{"formula": "Ga-Zn-O in the amorphous phase (Ga:Zn at. ratio 5:1)", "case": "Ga atom (bonded to 5 O; 3.50 Å from the defect) at an O vacancy (charge 0; the missing O was bonded to 3 Ga; nearest metals Ga at 1.3 Å, Ga at 1.4 Å, Ga at 3.0 Å, Ga at 3.2 Å and Ga at 3.5 Å)", "xc": "LAK on r2SCAN geometries", "remark": "such values missed their lab check; a learned potential made the glass; includes a lasting rearrangement of the glass", "nuclear quadrupole coupling constant C_Q of ⁷¹Ga [MHz]": 10.4}
{"formula": "amorphous In-Ga-Zn-O (In:Ga:Zn = 2:3:1)", "case": "Ga atom (bonded to 4 O; 2.46 Å from the defect) at interstitial H (charge +1; as a hydroxyl; nearest metals Ga at 2.5 Å, In at 2.7 Å, In at 2.9 Å, Zn at 3.1 Å and Ga at 3.1 Å)", "xc": "LAK on r2SCAN geometries", "remark": "such values missed their lab check; a learned potential made the glass", "nuclear quadrupole coupling constant C_Q of ⁷¹Ga [MHz]": -25.2}
{"formula": "In-Ga-O in the amorphous phase (In:Ga at. ratio 1:5)", "case": "Ga atom (with a share of the trapped electrons; neighbours O at 1.94, 1.95, 1.99 and 2.14 Å; nearest metal Ga at 2.44 Å; 1.71 Å from the defect) at an O vacancy with one H 3.0 Å away (charge -1; as H on metal; the missing O was bonded to 3 Ga; the metals nearest to the vacant site are Ga at 1.4 Å, Ga at 1.7 Å, Ga at 2.2 Å, Ga at 3.5 Å and Ga at 3.5 Å)", "xc": "HSE06 on r2SCAN geometries", "remark": "such values missed their lab check; a learned potential made the glass; metals trap two of the electrons, and in HSE06 such forms are almost never as stable as charge +1; includes a lasting rearrangement of the glass", "nuclear quadrupole coupling constant C_Q of ⁷¹Ga [MHz]": -23.7, "EFG tensor asymmetry": 0.82}
{"formula": "amorphous In-Ga-Zn-O (In:Ga:Zn = 1:2:1)", "case": "Ga atom (bonded to 4 O; 3.29 Å from the defect) at interstitial H (charge +1; as a hydroxyl; nearest metals Ga at 2.4 Å, Ga at 2.4 Å, Zn at 2.6 Å, Zn at 2.7 Å and In at 2.8 Å)", "xc": "LAK on r2SCAN geometries", "remark": "such values missed their lab check; a learned potential made the glass", "nuclear quadrupole coupling constant C_Q of ⁷¹Ga [MHz]": -19.6}
{"formula": "amorphous In-Ga-Zn-O (In:Ga:Zn = 1:4:1)", "case": "Ga atom (bonded to 4 O; 3.84 Å from the defect) at an O vacancy (charge 0; the missing O was bonded to 1 In and 3 Ga; nearest metals Ga at 1.5 Å, Ga at 2.0 Å, Ga at 2.4 Å, In at 2.5 Å and Ga at 3.2 Å)", "xc": "DFT (r2SCAN)", "remark": "such values missed their lab check; a learned potential made the glass", "nuclear quadrupole coupling constant C_Q of ⁷¹Ga [MHz]": 13.8, "EFG tensor asymmetry": 0.76}
{"formula": "Ga2O3 in the amorphous state", "case": "Ga atom (bonded to 6 O; 3.44 Å from the defect) at an O vacancy holding two H (charge 0; as two H on metals; the missing O was bonded to 3 Ga; nearest metals Ga at 1.8 Å, Ga at 1.9 Å, Ga at 2.0 Å, Ga at 2.8 Å and Ga at 3.2 Å)", "xc": "LAK on r2SCAN geometries", "remark": "such values missed their lab check; a learned potential made the glass", "nuclear quadrupole coupling constant C_Q of ⁷¹Ga [MHz]": 15.7}
{"formula": "amorphous In-Ga-Zn-O (In:Ga:Zn = 1:3:6)", "case": "Ga atom (bonded to 4 O; 2.90 Å from the defect) at an O vacancy holding one H (charge -1; as H on metal; the missing O was bonded to 1 In, 1 Ga and 2 Zn; nearest metals Zn at 1.9 Å, Zn at 2.0 Å, Ga at 2.0 Å, In at 2.2 Å and Zn at 2.8 Å)", "xc": "HSE06 on r2SCAN geometries", "remark": "such values missed their lab check; a learned potential made the glass; it may ionize in a larger cell; metals trap two of the electrons, and in HSE06 such forms are almost never as stable as charge +1", "nuclear quadrupole coupling constant C_Q of ⁷¹Ga [MHz]": 13.4}
{"formula": "Ga-Zn-O in the amorphous phase (Ga:Zn at. ratio 1:2)", "case": "Ga atom (bonded to 4 O; 3.67 Å from the defect) at interstitial H (charge -1; as H on metal; nearest metals Zn at 1.6 Å, Zn at 1.7 Å, Ga at 2.5 Å, Zn at 2.9 Å and Zn at 2.9 Å)", "xc": "HSE06 on r2SCAN geometries", "remark": "such values missed their lab check; a learned potential made the glass; usually not the lowest form at this charge; includes a lasting rearrangement of the glass", "nuclear quadrupole coupling constant C_Q of ⁷¹Ga [MHz]": -26.4}
{"formula": "amorphous In-Ga-Zn-O (In:Ga:Zn = 1:3:2)", "case": "Ga atom (bonded to 4 O; 3.72 Å from the defect) at an O vacancy (charge +2; the missing O was bonded to 1 In, 1 Ga and 2 Zn; nearest metals Ga at 1.9 Å, Zn at 2.3 Å, Zn at 2.3 Å, In at 2.8 Å and Zn at 3.4 Å)", "xc": "LAK on r2SCAN geometries", "remark": "such values missed their lab check; a learned potential made the glass", "nuclear quadrupole coupling constant C_Q of ⁷¹Ga [MHz]": 6.9}
{"formula": "In-Ga-O in the amorphous phase (In:Ga at. ratio 1:2)", "case": "Ga atom (bonded to 4 O; 3.01 Å from the defect) at interstitial H (charge -1; as H on metal; nearest metals Ga at 1.6 Å, Ga at 2.0 Å, Ga at 2.9 Å, Ga at 3.0 Å and In at 3.1 Å)", "xc": "HSE06 on r2SCAN geometries", "remark": "such values missed their lab check; a learned potential made the glass; usually not the lowest form at this charge", "nuclear quadrupole coupling constant C_Q of ⁷¹Ga [MHz]": 13.2}
{"formula": "amorphous In-Ga-Zn-O (In:Ga:Zn = 3:2:1)", "case": "Ga atom (bonded to 4 O; 2.39 Å from the defect) at an O vacancy holding two H (charge +2; as one H on metal and a hydroxyl; the missing O was bonded to 2 In, 1 Ga and 1 Zn; nearest metals Zn at 1.8 Å, Ga at 1.9 Å, In at 2.8 Å, In at 2.8 Å and In at 3.2 Å)", "xc": "DFT (r2SCAN)", "remark": "such values missed their lab check; a learned potential made the glass", "nuclear quadrupole coupling constant C_Q of ⁷¹Ga [MHz]": -7.8, "EFG tensor asymmetry": 0.51}
{"formula": "Ga-Zn-O in the amorphous phase (Ga:Zn at. ratio 2:1)", "case": "Ga atom (bonded to 5 O; 3.35 Å from the defect) at interstitial H (charge -1; as H on metal; nearest metals Ga at 1.6 Å, Zn at 1.8 Å, Ga at 3.0 Å, Ga at 3.1 Å and Ga at 3.2 Å)", "xc": "HSE06 on r2SCAN geometries", "remark": "such values missed their lab check; a learned potential made the glass; usually not the lowest form at this charge; includes a lasting rearrangement of the glass", "nuclear quadrupole coupling constant C_Q of ⁷¹Ga [MHz]": -9.2}
{"formula": "In-Ga-O in the amorphous phase (In:Ga at. ratio 2:1)", "case": "Ga atom (bonded to 4 O; to 5 O without the defect; 3.39 Å from the defect) at an O vacancy holding one H (charge -1; as H on metal; the missing O was bonded to 1 In and 2 Ga; nearest metals In at 1.5 Å, Ga at 2.1 Å, Ga at 2.1 Å, In at 3.2 Å and Ga at 3.4 Å)", "xc": "DFT (r2SCAN)", "remark": "such values missed their lab check; a learned potential made the glass; the structure isn't a minimum in HSE06; it may ionize in a larger cell; metals trap two of the electrons, and in HSE06 such forms are almost never as stable as charge +1", "nuclear quadrupole coupling constant C_Q of ⁷¹Ga [MHz]": -17.6, "EFG tensor asymmetry": 0.89}
{"formula": "amorphous In-Ga-Zn-O (In:Ga:Zn = 2:1:3)", "case": "Ga atom (bonded to 4 O; to 5 O without the defect; 2.44 Å from the defect) at an O vacancy (charge +2; the missing O was bonded to 2 Ga and 2 Zn; nearest metals Ga at 2.1 Å, Zn at 2.2 Å, Zn at 2.4 Å, Ga at 2.4 Å and Zn at 3.2 Å)", "xc": "DFT (r2SCAN)", "remark": "such values missed their lab check; a learned potential made the glass", "nuclear quadrupole coupling constant C_Q of ⁷¹Ga [MHz]": 30.3, "EFG tensor asymmetry": 0.53}
{"formula": "a-InGaZnO4 cooled at a rate of 3 × 10¹² K/s", "case": "Ga atom (bonded to 5 O; 3.59 Å from the defect) at interstitial H (charge +1; as a hydroxyl; nearest metals In at 2.6 Å, In at 2.6 Å, In at 2.6 Å, Zn at 2.7 Å and Zn at 3.0 Å)", "xc": "DFT (r2SCAN)", "remark": "such values missed their lab check; a learned potential made the glass", "nuclear quadrupole coupling constant C_Q of ⁷¹Ga [MHz]": -17.5, "EFG tensor asymmetry": 0.65}
{"formula": "Ga-Zn-O in the amorphous phase (Ga:Zn at. ratio 1:1)", "case": "Ga atom (bonded to 4 O; 3.88 Å from the defect) at an O vacancy (charge +2; the missing O was bonded to 2 Ga and 1 Zn; nearest metals Zn at 2.5 Å, Ga at 2.9 Å, Ga at 2.9 Å, Zn at 2.9 Å and Ga at 3.1 Å)", "xc": "DFT (r2SCAN)", "remark": "such values missed their lab check; a learned potential made the glass; includes a lasting rearrangement of the glass", "nuclear quadrupole coupling constant C_Q of ⁷¹Ga [MHz]": -6.6, "EFG tensor asymmetry": 0.30}